β-diniobium carbide(112̄0), 5.4 Å film / r2SCAN meta-GGA / γ_surf: 3.3 J/m2
Au₂Cu₃Pt₂(100) [P1̄, No. 2], 8.1 Å film / vdW-DF3-opt1 (remark: doubtful: it includes the strain energy of another functional's geometry) / γ_surf: 1.8 J/m2
CoHf₃Sb₂Zr₃ [P6̄2m, No. 189] / GGA-PBEsol / ΔEf: -0.6 eV atom⁻¹
Au₂In [Cmc2₁, No. 36] / PET-OMAD-S (machine-learned potential) / ΔEf: -0.2 eV atom⁻¹
Ti4CrCN4 [R3m], neutral C interstitial, 40-atom cell, from the pure elements / PET-OMat-S (machine-learned potential) / defect formation enthalpy ΔHf: 5.1 eV
Cu2HfS3 [C2/m], (110) surface, 7.2 Å film / r2SCAN meta-GGA / calculated band gap: 1.3 eV
CaCoC [P4/nmm] / SevenNet-0 (machine-learned potential) / cell volume per atom: 16 Å^3/atom
AgS₄Zr₂ [I4₁/amd, No. 141], point defect Sc(Zr), 1 in 8 / HSE06 hybrid DFT / substitution energy E_sub: -1.1 eV
Y2Ni2O7 [Fd-3m], neutral O interstitial, 44-atom cell / optPBE-vdW / calculated largest spacing between adjacent energy levels near the Fermi level: 0.366 eV / calculated energy separation between the highest filled and lowest empty states: 0.366 eV
thortveitite-type lutetium pyrosilicate, point defect Ir(Lu), 1 in 6 / BLYP (remark: doubtful: it includes the strain energy of another functional's geometry) / substitution energy E_sub: 9.6 eV
FeIr6Ga5 [C2/m], Si substituting for Ga (site 3 of 3), 1 in 10 / PBEsol+DMFT / maximum PM-phase persistent d-shell moment: 2.779 Bohr magnetons / highest instantaneous on-site magnetic moment of the d electrons: 2.915 Bohr magnetons
NiPtSr₆ [P3̄1c, No. 163], point defect Pd(Pt), 1 in 4 / r2SCAN+rVV10 / D(E) averaged from about 0.4 eV below to about 0.4 eV above EF: 0.636 states/eV per atom
B₄Nb₂Sc [Immm, No. 71] / N12 (remark: doubtful: it includes the strain energy of another functional's geometry) / ΔEf: -1.0 eV atom⁻¹
B₂Fe₂La₃N₃ [I4/mmm, No. 139] / GGA-PBEsol / frequency of the lowest Γ-point optical mode (negative values denote imaginary frequencies): 88.64 cm-1
GaLa₃O [P4/mmm, No. 123] / r2SCAN meta-GGA / D(E) averaged from about 0.4 eV below to about 0.4 eV above EF: 0.853 states/eV per atom
CoGa₂ [P2₁/m, No. 11], point defect Cd(Ga) (11-fold site), 1 in 24 / r2SCAN+SOC / D(E) averaged from about 0.4 eV below to about 0.4 eV above EF: 0.403 states/eV per atom